DFT results

crystal & space group & case & functional & remark & result \\
\hline
O interstitial in 1:3:6 (In:Ga:Zn) amorphous In-Ga-Zn oxide & - & mean over 4 sites with 1 Ga + 3 Zn around the defect's anion, Fermi level at the conduction band minimum, against ½O2 & HSE06 & a learned potential made the glass; not checked against measurements, and a related check on crystals missed & defect formation energy E^f[X^q] for q = -2 -1.26 eV \\
Al3Ni & Pnma & - & r²SCAN + Boltzmann transport & this method missed its lab check & ρ_ph along the a axis at 673 K 34.7 μΩ-cm; ρ_ph along the b axis at 673 K 29.0 μΩ-cm; ρ_c(673 K), phonon-limited 35.6 μΩ-cm; average electrical resistivity over crystal directions at 673 K, phonon scattering only 32.8 μΩ-cm \\
gas-phase reaction HfCl2(OiPr)2 → HfCl(OiPr)2 + Cl & - & - & r²SCAN-D4//PBE0-D3(BJ) & not checked against measurements & BDE_298 515.5 kJ/mol \\
MoF4⁻ + H dissociation channel of electron attachment to an isolated MoHF4 molecule & - & - & CCSD(T)//ωB97X-D3(BJ) & not checked against measurements & reaction threshold energy from thermochemistry at 0 K -0.73 eV \\
(111) face of bare gold & - & ordered monolayer of the thiol C8H18S (R-SH → RS* + ½ H2, R = octyl), molecules packed at 5.49 per nm², 2 to a cell & r²SCAN+rVV10 on rev-vdW-DF2 geometries & not checked against measurements; without the metal adatoms that real thiolates bind; without the herringbone reconstruction & reaction energy per molecule relative to the uncoated surface and gas-phase molecules (negative = favorable) -1.10 eV \\
thermal ALD of RuSi on Ru/Si-terminated CsCl-type RuSi(110) from Ru(acac)2(CO)2, then SiHCl3, then H2 & - & doses: 10 Pa for 2 s then 100 Pa for 10 s then 100 Pa for 10 s, with 5 s purges, acac: acetylacetonate & a mean-field microkinetic model on optB88-vdW//rev-vdW-DF2 (worse than guessing on published processes) & this model missed its lab check; the model has no sink for the precursor's carbon, so any that stays limits growth; some by-products' volatility is assumed; saturation is unsure, as dense layers rebuild the surface; self-limited growth, off the film's composition, with solid SiO2 favoured & net number of Ru atoms deposited per unit area per cycle at 400 °C 0.17 atoms/nm²; net number of Si atoms deposited per unit area per cycle at 400 °C 0.054 atoms/nm² \\
a free-standing (110) film of 8 cation layers cut from monoclinic (P21/c) HfO2 & - & with 1 × (3 O replaced by 2 N) on each face per 38 Å² cell & HSE06 on r²SCAN+rVV10 geometries & not checked against measurements & surface energy γ (mean of both faces, relative to the crystal and free NH3 and H2O at 0 K) 3.46 J m-2; formation energy relative to bulk monoclinic P21/c and gas-phase NH3 and H2O at 0 K 1022.2 meV per cation; reaction energy per 3 O replaced by 2 N in the bare film, consuming NH3 and releasing H2O (negative if favorable) 4.609 eV; magnitude of the vacuum potential step across the slab 0.00 eV; IP − IP_bare (each from the bulk valence band edge and averaged over both faces) 0.04 eV \\
orthorhombic YPdGa2 & No. 63 & at the r2SCAN equilibrium geometry, lattice constants ordered a < c < b & r²SCAN + SOC + Boltzmann transport with a constant mean free path & the same calculation in r2SCAN missed its lab check & Hall carrier concentration n_H at 295 K (from the magnitude of the mean R_H) 1.49 ×10²² cm⁻³; Hall mobility per nanometre of carrier mean free path (T = 295 K) 2.62 cm²/Vs \\
bare ruthenium(0001) & - & tetrakis(dimethylamido)hafnium adsorbed on a full inhibitor layer of trimethoxy(propyl)silane (bound by Si(nPr)(OMe)3 → SiC6H15O3* + ½ H2; 1.9 per nm²), less one molecule per cell,, surface cell area 1.57 nm² & transition-state theory on r²SCAN+rVV10 & not checked against measurements; with estimated vibrations & Arrhenius E_des for intact molecular desorption at 250 °C 2.14 eV; log10 of the pre-exponential factor for molecular desorption in s⁻¹ at 250 °C 23.6; log10 k_des (k_des in s⁻¹) for desorption of the intact molecule at 150 °C -1.9; log10 k_des (k_des in s⁻¹) for desorption of the intact molecule at 250 °C 3.0; log10 k_des (k_des in s⁻¹) for desorption of the intact molecule at 350 °C 6.3 \\
electron-impact ion-pair formation from gas-phase BCl2(OH2) giving BCl(OH2)⁺ and Cl⁻ & - & - & B2GP-PLYP-D3(BJ)//ωB97X-D3(BJ) & not checked against measurements & reaction threshold energy from thermochemistry at 0 K 7.39 eV \\
Pt2Al & Pnma & - & rev-vdW-DF2 & not checked against measurements & Gibbs formation energy at 200 °C, harmonic phonons -0.847 eV per atom; Gibbs formation energy at 300 °C, harmonic phonons -0.846 eV per atom; Gibbs formation energy at 400 °C, harmonic phonons -0.844 eV per atom \\
cubic MgO & No. 225 & Mg primary knock-on atom (PKA), E_PKA = 117 eV, single run, coordination 6 O, 184-atom box, 0 K, recoil angle ≈3° to [100] and 3° to a PKA-to-neighbor bond vector, impact parameter b = 0.1 Å for O 2.1 Å ahead & r²SCAN molecular dynamics & - & kinetic energy of the primary knock-on atom at 34.3 fs 1.14 eV; kinetic energy of the primary knock-on atom at 51.47 fs 1.45 eV; kinetic energy of the primary knock-on atom at 76.3 fs 1.96 eV; kinetic energy of the primary knock-on atom at 113.99 fs 0.44 eV; kinetic energy of the primary knock-on atom at 171.57 fs 0.73 eV; kinetic energy of the primary knock-on atom at 257.46 fs 0.69 eV \\
4H-SiC & - & Na_i, in the most stable geometry along its diffusion pathway & HSE06 & not checked against measurements & lowest diagonal component of the elastic dipole tensor in its principal axes, for charge state +1 and a Fermi level at the valence band edge (positive if it swells the crystal) 9.8 eV; elastic dipole tensor, middle principal component, q = +1, E_F at VBM, positive if the defect expands the lattice 19.0 eV; largest principal value of the elastic dipole tensor in charge state +1 with the Fermi level at the VBM (positive for lattice expansion) 19.0 eV \\
the reaction SiBrCl3* → SiCl3* + Br* on Si-terminated NbSi2(10-12) & - & - & rev-vdW-DF2 & not checked against measurements & Δ_rE for separately adsorbed species -1.33 eV \\
H-terminated Si(111) (one H per surface Si atom) & - & ordered monolayer of the alkene C10H20 (Si-H* + R-CH=CH2 → Si-CH2CH2R*, R = octyl), molecules packed at 3.13 per nm², 2 to a cell & rev-vdW-DF2 & not checked against measurements & reaction energy per molecule relative to the uncoated surface and gas-phase molecules (negative = favorable) -1.92 eV; reaction energy per unit area relative to the uncoated surface and gas-phase molecules (negative = favorable) -6.0 eV/nm² \\
InGaZnO4 in the amorphous state & - & O atom (bonded to 1 In, 1 Ga and 1 Zn; 3.20 Å from the defect) at an O vacancy holding one H (charge +1; as H on metal; the missing O was bonded to 2 Ga and 1 Zn; nearest metals Ga at 1.8 Å, Zn at 2.0 Å, Ga at 2.8 Å, Zn at 3.2 Å and In at 3.3 Å) & r²SCAN & not checked against measurements; a learned potential made the glass; without the cell's charged background, about 0.2 eV higher per unit of positive charge; with the core hole its sign may differ & initial-state contribution to the O 1s binding energy shift from the average over O atoms in the defect-free film -0.89 eV; initial-state chemical shift of the O 1s XPS binding energy from the same atom's defect-free value -0.28 eV \\
O vacancy with added F near the interface of Al2O3 on GaN(0001) & - & amorphous Al2O3 on GaN(0001) (Ga face), interface no. 1, 0.8 Å from the interface into the Al2O3 & HISS & one site in one model; shallow levels aren't counted & stable charge state across the GaN band gap 1 e \\
hexagonal AlN & No. 186 & Fe_Al at the (11-20) prismatic stacking fault, fault vector 1/2[1-101], defect charge q = 0 & r²SCAN & - & μ(Fe) at the nearest site to the fault plane 3.87 μ_B; magnetic moment of the iron atom at a site remote from the fault plane 3.89 μ_B \\
reaction Al(CH3CH(CH2)CH3)2* + TiCpCl3* → Al(CH3CH(CH2)CH3)2Cl* + TiCpCl2* on Al-terminated γ-TiAl(110) & - & - & rev-vdW-DF2 & this method puts whole depositions too far uphill & Δ_rE for separately adsorbed species -1.01 eV \\
Si2ON2 & Cmc21 & Ag on Si's site & r²SCAN & - & minimum Ag–N interatomic distance in charge state -2 2.01 Å; silver displacement from the lattice site in the -2 charge state 0.54 Å; minimum Ag–O interatomic distance in charge state -3 2.06 Å; silver displacement from the lattice site in the -3 charge state 0.77 Å \\
[Pd(C3H4N2)(OH)(H2O)2]⁺ cation in water & - & square planar, singlet, ligand bound by 1 ring N, protonated at ring N; ligand, in any protonation state: imidazole & B3LYP-D4/C-PCM with no outer waters & - & O–H bond length of the H with the most positive partial charge 0.973 Å; ZPE 360.6 kJ/mol; coordination number of Pd 4 \\
hcp Ru(0001) / one sheet of graphene / hcp Ru(0001) junction & - & listed from the bottom up, matched at 13:16:13 surface cells, strained by up to 0.5%, each crystal's close-packed rows turned from the last one's by 14° then 14°, taking the sheet's zigzag rows & vdW-DF-cx & the same calculation in r2SCAN missed its lab check; an idealized interface; a layer is distorted or partly rebuilt & work of adhesion (between the graphene and the upper Ru) 1.44 J/m² \\
AlO* on Mo(110) & - & - & rev-vdW-DF2 & this method missed its lab check & formation energy w.r.t. Al(s) + H2O(g) + H2(g) -2.08 eV \\
Ti(NH2)Cl2* dissociation to Ti(NH)Cl2* + H* on the TiN(100) surface exposing both N and Ti & - & - & optB88-vdW//rev-vdW-DF2 & this method puts whole depositions too far uphill & Δ_rE for separately adsorbed species 0.33 eV \\